* cubic EuGa3 [Pm-3m]: r2SCAN K_0 57 GPa
* tetragonal MgN2Ti [I4_1/amd], no spin: r2SCAN K_0 231 GPa
* tetragonal Al4IrRe2Rh2 [I4/mmm], no spin: r2SCAN K_0 245 GPa
* monoclinic Cr2F7Tl [C2/m]: r²SCAN+rVV10 K_0 37 GPa
* rhombohedral As3Cd4Rb [R-3m]: r2SCAN K_0 39 GPa
* AgZnVO4 [Pc]: r2SCAN K_0 55 GPa
* orthorhombic Au5Cs7O2 [Immm]: r²SCAN+rVV10 K_0 20 GPa
* monoclinic Ir3S5Tl [C2/m]: r²SCAN+rVV10 K_0 82 GPa
* hexagonal Ir2RuZn [P-6m2]: PBE K_0 258 GPa
* tetragonal PbPt2Y2 [P4/mbm]: r2SCAN K_0 103 GPa
* monoclinic Lu2O6PtZn [P2_1/c]: r2SCAN K_0 185 GPa
* orthorhombic BHfNi [Pnma]: r2SCAN K_0 215 GPa
* triclinic sodium alanate [P-1]: PBE K_0 4 GPa
* monoclinic Hf2Mg3Nb2S8 [Cm]: r2SCAN K_0 103 GPa
* rhombohedral C2CaO6Pb [R-3]: r²SCAN+rVV10 K_0 79 GPa
* YMgAu2 [Fm-3m]: r2SCAN K_0 92 GPa
* orthorhombic B8LaY [Cmmm]: PBE K_0 174 GPa
* orthorhombic NiP3Si2 [Imm2]: r2SCAN K_0 116 GPa
* Rb5Mn6F17 [Immm]: r²SCAN+U K_0 63 GPa
* LiTaOCl4 [C2/m]: r²SCAN+rVV10 K_0 42 GPa
* Pd4SnSb12 [Im-3]: r2SCAN K_0 78 GPa
* tetragonal lithium monosilicide [I4_1/a]: r²SCAN+rVV10 K_0 56 GPa
* rhombohedral La2O10RaU2 [R-3m]: r2SCAN K_0 149 GPa
* NbRe2B6 [Cmcm]: r2SCAN K_0 315 GPa
* orthorhombic B2EuOs2 [Fddd]: r2SCAN K_0 187 GPa
* cubic AcB6 [Pm-3m], no spin: PBE K_0 174 GPa
* rhombohedral N2VW [R3m]: r2SCAN K_0 289 GPa
* AgSrBiTe3 [Cmcm]: r²SCAN+rVV10 K_0 41 GPa
* cubic As4Gd3Zr [Pm-3m]: r2SCAN K_0 88 GPa
* YPt2Ga [P63/mmc]: PBE K_0 130 GPa
* Cs2CdPdF6 [Fm-3m]: r²SCAN+rVV10 K_0 73 GPa
* CeOsSi3 [I4mm]: PBE K_0 126 GPa